* amorphous Ga-Zn mixed oxide with a molar Ga-to-Zn ratio of 5:1, O atom (neighbours Ga at 1.88 Å (which has 5 O), Ga at 1.88 Å (4 O), Ga at 1.97 Å (5 O)), defect-free, melt-quenched sample 1: HSE06 ΔSCF on r2SCAN geometries (remark: not checked against measurements; a learned potential made the glass) EB(O 1s) − ⟨EB(O 1s, defect-free film)⟩ 0.30 eV
* amorphous HfO₂ with 6.7 OH per 100 Å² of surface, tetrakis(dimethylamido)hafnium adsorbed on a full inhibitor layer of trimethoxy(propyl)silane (bound by Si(nPr)(OMe)3 + H* → SiC5H13O2* + CH4O; 2.5 per nm²), less one molecule per cell,, 1.19 nm² of surface per supercell: HSE06-D3(BJ)//r2SCAN+rVV10 (remark: not checked against measurements; one patch of a glass that a learned potential made) molecular adsorption energy, E(surface + molecule) − E(surface) − E(molecule) -1.02 eV
* aqueous cleavage of the Si-O bond of Si(CH3)3-OSi(OH)3 (a cluster model of a silylated oxide or low-k film) by HF, 3 additional explicit H₂O, etchant at 1 mol L⁻¹, associative reaction path: PBE0-D3(BJ)/SMD//B3LYP-D4 (remark: this method missed its lab check; the change with temperature is unreliable) log10(k_Eyring/s⁻¹) per bond at 80 °C with 1 mol/L etchant -6.4
* water interstitial (H2O or 2 OH) in a-InGaZnO₄ (low density, 4.75 g cm⁻³), at a site beside a void where it rests at charge 0 as two hydroxyls, with O bonded to Ga at 1.89 Å, Ga at 2.19 Å, and O bonded to Zn at 1.88 Å, In at 2.20 Å: DD-PBE0 (remark: a learned potential made the glass; not checked against measurements, and a related check on crystals missed; one site in one model; includes a lasting rearrangement of the glass) total energy of the two-hydroxyl configuration minus that of the molecular configuration -0.34 eV
* α-cristobalite SiO₂(101) slab with single (Q3) silanols at a coverage of 4.9 nm⁻², Ti atom (in C3H11HfO6Ti; bonded to 4 O) of the adsorbed product of the step Hf-O-H* + Ti(OMe)4 → Hf-O-Ti(OMe)3* + MeOH (earlier: HfCl4 binds at O-H and loses Cl as HCl, then H2O replaces the grafted group's Cl with OH, releasing HCl (three times)), adsorption density 0.61 nm⁻²: PBEsol ΔSCF on r2SCAN+rVV10 geometries (remark: its lab check passed, but had no case like this; its calibration, in a metal, may not carry over; the product may have lower forms; less sure for a transition metal in a compound) Ti 2p3/2 core-electron binding energy (CEBE) from the adsorbate-free substrate's vacuum level on a scale anchored to one measured line 462.99 eV
* Mn_Al at the Σ3 (111)[11̄0] STGB in CsCl-type NiAl, 1 solute atom per 0.57 nm²: PBEsol (remark: not checked against measurements) Rice-Wang change in work of separation per solute atom, solute at its most stable site on either fracture surface (negative if embrittling) 0.09 eV
* amorphous Ga2O3, O atom (neighbours Ga at 1.88 Å (which has 5 O), Ga at 1.91 Å (3 O), Ga at 2.02 Å (5 O); 2.14 Å from the defect) at an O vacancy (charge +1; the missing O was bonded to 3 Ga; nearest metals Ga at 1.7 Å, Ga at 2.1 Å, Ga at 2.4 Å, Ga at 2.6 Å and Ga at 3.3 Å): LAK on r2SCAN geometries (remark: a learned potential made the glass; this form is never the stable one in HSE06) s-projected atomic spin population (PAW sphere) 0.006 electrons, atomic p spin population (PAW sphere) 0.068 electrons
* amorphous HfO₂/amorphous InGaZnO₄ heterostructure, O atom (bonded to 1 Ga at 1.83 Å and 2 In at 2.02 to 2.21 Å; 2.8 Å from the defect's centre; 5.1 Å into the amorphous InGaZnO4 from the interface) at an O vacancy (charge +2; 5.2 Å into the amorphous InGaZnO4 from the interface) in a stack: PBEsol ΔSCF on HSE06 geometries (remark: atoms' shifts narrowly missed their lab check; one small model of the interface; includes a wider rearrangement of the stack; atoms move off their sites) core-level shift (CLS) of O 1s from its mean binding energy inside the pristine (defect-free) amorphous InGaZnO₄ 0.10 eV, O 1s core-level shift in the initial-state approximation, relative to the average for atoms inside the amorphous InGaZnO₄ in the absence of the defect 0.11 eV, final-state term in ΔEB(O 1s), taking the interior mean of the defect-free amorphous InGaZnO₄ as zero -0.01 eV
* TaSi2 (P6222), dissolved Zn, rich limits set by the pure elements or spontaneous vacancies, ignoring other compounds: optB86b-vdW on r2SCAN geometries (remark: not checked against measurements) Ta-rich equilibrium activation enthalpy of interstitial diffusion, with its most stable site as the zero of energy 4.68 eV, Si-rich equilibrium activation enthalpy of interstitial diffusion, with its most stable site as the zero of energy 4.00 eV
* C dangling bond back-bonded to three Si atoms near the interface of SiO₂ on the polar (0001) and (000-1) faces of 4H-SiC, 0.8 Å into the 4H-SiC from interface 2, the C face, (000-1), of 4H-SiC against SiO2, total charge 0, reaction: C-H + HF → C-F + H2: RPBE (remark: one path at one site in one model; not checked against measurements) energy of the initial state with respect to a lone neutral passivated site and a free HF molecule 0.28 eV, ΔETS relative to a lone neutral passivated DB and HF gas 5.60 eV, final-state energy relative to the isolated neutral passivated site and gas-phase HF 2.50 eV, reaction energy for infinitely separated reactants and products 2.12 eV
* NbNi₃ (Pmmn), r2SCAN-optimized geometry with lattice parameters a < c < b: PBEsol average Fermi velocity 3.19 ×10⁵ m/s
* Σ13 (31-40)[0001] symmetric tilt grain boundary in hcp Ti: LDA + Landauer transport (remark: the same calculation in r2SCAN missed its lab check; a lower structure may exist; its magnetic state is unsure) RA product 2.13 fΩ m², average electron reflection coefficient 57.4 %, Landauer conductance per unit area 0.2701 ×10¹⁵ S/m²